[HSE06 on r2SCAN geometries] amorphous In-Ga-Zn oxide (In:Ga:Zn = 1:1:2), O atom (bonded to 2 Ga and 1 Zn; 3.71 Å from the defect) at interstitial H (charge -1; as H on metal; nearest metals Zn at 1.7 Å, In at 1.9 Å, Zn at 3.2 Å, Ga at 3.3 Å and Ga at 3.3 Å) (remark: such values missed their lab check; a learned potential made the glass; usually not the lowest form at this charge): ¹⁷O QCC (C_Q) = 5.45 MHz
[LDA on r2SCAN geometries] hexagonal beryllium oxide (BeO) in P63mc, (0001) ESF: fault-induced potential step ΔV (electron potential energy), crossing towards the cation face = -0.407 eV
[r2SCAN on PBEsol geometries] cubic Al1 Mo3 in Pm-3n, oxygen atoms inserted at random interstitial positions, 6.2 defects per 100 lattice sites: approximate Al share of the projected DOS at the Fermi level = 1 %, approximate Mo share of the projected DOS at the Fermi level = 97 %, approximate O share of the projected DOS at the Fermi level = 2 %
[optB88-vdW//rev-vdW-DF2] reaction NiCp(NO)(g) + Si2H6(g) → NiSi2(s) + 1/3 CpH(g) + 2/3 C2H2(g) + HCN(g) + CO(g) + 10/3 H2(g) (remark: this method missed its lab check, putting depositions too far uphill): ΔE_rxn (electronic) = 0.30 eV, reaction free energy at 200 °C with each gas at 1 bar = -2.74 eV, reaction free energy at 300 °C with each gas at 1 bar = -3.29 eV, reaction free energy at 400 °C with each gas at 1 bar = -3.86 eV
[ωB97X-D3(BJ)] gaseous ZrClBr3⁻, doublet, anion of: tribromochlorozirconium: zero-point energy = 0.088 eV, ω_min (harmonic) = 36 cm-1, max. harmonic vib. freq. = 352 cm-1
[ωB97M-V//ωB97X-D3(BJ)] gaseous Mo(OMe)⁺, cation of: methoxomolybdenum: ground-state 2S + 1 value = 5
[rev-vdW-DF2] an adlayer of NH on Hf/N-terminated HfN(100), 1.03 nm² cell (remark: at best metastable in rev-vdW-DF2; the program warned about an electronic state; may be far too high, as forms that rebuild the surface were set aside): work function for an areal density of 5.8 adsorbates per nm² = 4.37 eV, average Bader charge per adsorbate at a coverage of 5.8 nm⁻² = -1.05 e
[PBEsol on r2SCAN geometries] substitutional Pt on the W site in amorphous W2N, arithmetic mean over sites (remark: not checked against measurements; a learned potential made the glass): substitution energy relative to bulk Pt and bulk W = -0.46 eV
[ωB97M-V//ωB97X-D3(BJ)] gas-phase dissociation Mo(MeCp)(CO)2(NO)⁺ → Mo(CO)2(NO) + MeCp⁺ (remark: not checked against measurements; the double hybrid and the other functionals disagree; a ground state's spin is unsure): dissociation energy (T = 0 K) = 5.81 eV
[ωB97M-V/SMD//B3LYP-D4] splitting of the silicon–fluorine bond of Si(SiH3)3–F (a cluster mimicking silicon etched with a halogen) by OH⁻ in water, 2 additional explicit water molecules, 1 M etchant, associative mechanism (remark: this method missed its lab check; rough, as its top isn't a saddle): contribution of the gas-phase electronic energy to Δ‡G at T = 25 °C = -22.2 kJ/mol, continuum solvation correction ΔΔG_solv to the free-energy barrier at 25 °C = 2.3 kJ/mol, ΔZPVE term in ΔG‡ (25 °C) = 6.9 kJ/mol, finite-temperature enthalpy correction to the Gibbs free energy barrier (without ZPVE) at 25 °C = 2.8 kJ/mol, activation entropy term −TΔS‡ at 25 °C = 43.5 kJ/mol
[r2SCAN-D4//ωB97X-D3(BJ)] protonolysis reaction ScCl3(g) + N2H4(g) → Sc(NH2NH)Cl2(g) + HCl(g) (remark: the same calculation in ωB97M-V missed its lab check on transition metals' reaction enthalpies): ΔH_rxn at 298 K = 22.0 kJ/mol
[PBEsol on HSE06 geometries] alpha-quartz silica in P3221, P replacing O, charge +1, spin 1, about C1 symmetry, nucleus: O with 2 Si at 1.59 to 1.64 Å, 3.09 Å from the atom with the most spin (remark: the ground state is unsure): ¹⁷O A_iso = -8.39 MHz, anisotropic part b of the ¹⁷O hyperfine interaction (A∥ = a_iso + 2b) = -4.25 MHz, ¹⁷O quadrupole coupling constant = -4.86 MHz, local spin population from Voronoi analysis = 0.058 electrons
[harmonic transition-state theory on r2SCAN+rVV10//rev-vdW-DF2] Ru(cyclo-CCH2CH2CHCHCH2CH2CH)(CO)3* → Ru(CO)3* + cyclo-CCH2CH2CHCHCH2CH2CH* on Ru(0001) (remark: the same calculation in rev-vdW-DF2 missed its lab check on barriers; a ligand is bound by another atom than usual; the saddle is mainly another motion than the bond's breaking): log10(k1/s⁻¹), forward step, T = 200 °C = 11.7, log10(k1/s⁻¹), forward step, T = 300 °C = 11.8, log10(k1/s⁻¹), forward step, T = 400 °C = 11.9
[LAK on r2SCAN geometries] amorphous In-Ga-Zn oxide (In:Ga:Zn = 2:3:1), Ga atom (bonded to 5 O; 2.56 Å from the defect) at interstitial H (charge -1; as H on metal; nearest metals Zn at 1.6 Å, Ga at 2.6 Å, Ga at 2.7 Å, Ga at 3.1 Å and Ga at 3.1 Å) (remark: such values missed their lab check; a learned potential made the glass; usually not the lowest form at this charge): gallium-71 quadrupolar coupling C_Q = -17.6 MHz
[r2SCAN+rVV10] initially bare anatase TiO2(101), after replacing 7.8 O per nm² by S, 1.16 nm² cell: vacuum level shift relative to the unmodified surface, referenced to the electrostatic potential deep in the slab = 0.87 eV
[harmonic transition-state theory on r2SCAN+rVV10//rev-vdW-DF2] breakdown of AlH(CH3) already adsorbed on Al/Sc-terminated Al3Sc(111) into AlH* and CH3* (remark: the same calculation in rev-vdW-DF2 missed its lab check on barriers): log10(k1/s⁻¹), forward step, T = 200 °C = -0.8, log10(k1/s⁻¹), forward step, T = 300 °C = 1.5, log10(k1/s⁻¹), forward step, T = 400 °C = 3.0, log₁₀(k_−1/s⁻¹), reverse step, per site with θ = 1 for each reacting adsorbate, T = 300 °C = 5.4
[r2SCAN] non-crystalline In–Ga–Zn oxide with [In]:[Ga]:[Zn] = 1:2:1, In atom (with a share of the trapped electrons; neighbours O at 2.08, 2.17, 2.34 and 2.34 Å; nearest metal In at 2.73 Å; 3.35 Å from the defect) at an O vacancy holding one H (charge -1; as H on metal; the missing O was bonded to 1 Ga and 3 Zn; nearest metals Zn at 1.7 Å, Zn at 1.8 Å, Zn at 2.3 Å, Ga at 2.8 Å and In at 3.5 Å) (remark: such values missed their lab check, which had only other elements; a learned potential made the glass; metals trap two of the electrons, and in HSE06 such forms are almost never as stable as charge +1): ¹¹⁵In C_Q = -322 MHz, asymmetry parameter η of the electric field gradient tensor = 0.46
[rev-vdW-DF2] adsorbed SiCl on the silicon-terminated (210) surface of HfSi (indexed with b < c < a) (remark: this method missed its lab check; some starts fell apart, so it may be short-lived): E_form (ref. SiH4(g), HCl(g), H2(g)) = -1.39 eV
[PBEsol on rescaled r2SCAN geometries] tetragonal tantalum arsenide (TaAs) in I41md, suspended 0.8 nm diameter [110]-oriented nanowire, modeled as a periodic Ta7As7 cell of 14 atoms (remark: this method missed its lab check on elements' work functions; partly reconstructed from the ideal cut): WF = 4.54 eV
[PBEsol ΔSCF on r2SCAN+rVV10 geometries] bare Mo(110), C atom (bonded to 2 H, C and Zn) of intact adsorbed ZnEt2, coverage 0.89 per nm² (remark: its lab check passed, but had no case like this; at best metastable, as a reacted form is lower): C 1s XPS peak position on a Fermi-referenced binding-energy scale calibrated with one measured line = 283.27 eV
[rev-vdW-DF2] In substituting for one Al atom at a depth of 2.1 Å in Al/Ni-terminated NiAl(110) (remark: this method missed its lab check on pure metals): ΔE for host + InH3(g) → host with In in place of one Al + 3/2 H2(g) + Al(s) = -0.50 eV, impurity segregation energy, E(this site) − E(same site type 4.2 Å deep) = 0.08 eV
[r2SCAN+rVV10] β-Si3N4(0001) passivated by 6.0 NH2 and 6.0 NH per nm², etch step (*N)2(*NH)Si(NH2) + HF(g) + NH3(g) → (*N)2SiF(NH2)···*NH2 + NH3(g) (HF adding across the Si-N back bond (to *NH), with NH3 as the proton's relay), lateral cell area of 1.50 nm²: zero-point energy correction to the activation barrier, relative to the adsorbed state = -0.04 eV, zero-point correction to the apparent activation barrier, measured from the separated reactants = 0.13 eV, zero-point correction to the joint adsorption energy of both molecules before they react = 0.17 eV, ZPE(separated products) − ZPE(separated reactants) = 0.15 eV
[r2SCAN+rVV10] AlN in the flat-layer P6_3/mmc-type hexagonal structure (planarity imposed), 50% of cation sites occupied by Sc, fully relaxed Al24Sc24N48 supercell, one special quasi-random structure: V/N_cation = 23.01 Å³, ratio of the c to the a lattice parameter = 1.242
[rev-vdW-DF2 on r2SCAN+rVV10 geometries] single Sn atom on unsupported 1H-phase MoSe2 monolayer with a pore left by removing one Mo and its full shell of six Se (remark: the same calculation in r2SCAN+rVV10 missed its lab check; the empty opening is metastable): adsorption energy at the most stable site, relative to the isolated atom (positive = bound) = 6.76 eV, most favourable site energy, adatom on the perfect sheet taken as zero = -5.65 eV
[ωB97M-V/SMD//B3LYP-D4] oxidation of the Si–Ge bond in the SiGe cluster model Si(GeH3)F2-GeH3 by HO2⁻ in water, 1 M etchant, +3 explicit H2O, multi-step oxidation (remark: this method missed its lab check; no saddle was found, so a constrained structure stands in for it): electronic energy of the Si–O bond-forming first transition state with respect to the separated reactants = -31.5 kJ/mol
[harmonic transition-state theory on optB88-vdW//rev-vdW-DF2] NH2(ads) → NH(ads) + H(ads) on the W(110) surface (remark: the same calculation in rev-vdW-DF2 missed its lab check on barriers): log10(k1/s⁻¹), forward step, T = 200 °C = 8.1, log10(k1/s⁻¹), forward step, T = 300 °C = 9.0, log10(k1/s⁻¹), forward step, T = 400 °C = 9.7, log₁₀(k_−1/s⁻¹), reverse step, per site with θ = 1 for each reacting adsorbate, T = 300 °C = -0.3
[B3LYP-D4/C-PCM] aqueous-phase Si-N cleavage by HF + H3PO4 in Si(OH)3-NH2 (SiN cluster model), 3 additional explicit water molecules, 1 M preassociated etchant, associative pathway (remark: this method missed its lab check; ωB97M-V's Si-N barriers are far below those from measured etch rates): Gibbs free energy at 25 °C of the upper point relative to the lower point (points taken from the ωB97M-V barrier) = 18.7 kJ/mol
[PBE0-D3(BJ)//ωB97X-D3(BJ)] the gas-phase dissociative electron attachment e⁻ + IrOI → IrO⁻ + I (remark: not checked against measurements; a ground state's spin is unsure): thermochemical reaction threshold ΔE(0 K) = 0.84 eV
[r2SCAN+rVV10] Sc-substituted GaN in the zinc blende structure, with a Sc cation site fraction of 16.7%, fully relaxed Ga40Sc8N48 supercell, one special quasi-random structure (remark: not checked against measurements): relative energy with respect to the wurtzite phase = 27.8 meV per formula unit
[LDA on r2SCAN+rVV10 geometries] (10-10)-plane 180° domain wall of wz-CdSe, zigzag 180° wall with IDB* atomic structure, -3% biaxial strain ⊥ Ps (remark: not checked against measurements; the cell's two walls may interact): γDW = 138.3 mJ/m², domain-wall migration barrier per unit area = 261.4 mJ/m²
[rev-vdW-DF2//r2SCAN+rVV10] amorphous InGaZnO4 film surface with an areal OH density of 6.9/nm², HfCl4 adsorbed on a full inhibitor layer of aniline (bound by aniline + OH* → C6H6N* + H2O; 4.3 per nm²), lateral cell area: 1.16 nm² (remark: not checked against measurements; one patch of a glass that a learned potential made; the slab has a lower form): adsorption energy of the intact molecule, negative when bound = -0.44 eV
[harmonic transition-state theory on optB88-vdW//rev-vdW-DF2] SiH3F* → SiH3* + F* on Ru/Si-terminated RuSi(110) with the CsCl structure (remark: the same calculation in rev-vdW-DF2 missed its lab check on barriers; it probably has a faster way to split): log10(k1/s⁻¹), forward step, T = 200 °C = 2.4, log10(k1/s⁻¹), forward step, T = 300 °C = 4.2, log10(k1/s⁻¹), forward step, T = 400 °C = 5.5, log₁₀(k_−1/s⁻¹), reverse step, per site with θ = 1 for each reacting adsorbate, T = 300 °C = 7.8, log10 γ at 300 °C, γ = reaction probability per gas-surface collision = -0.1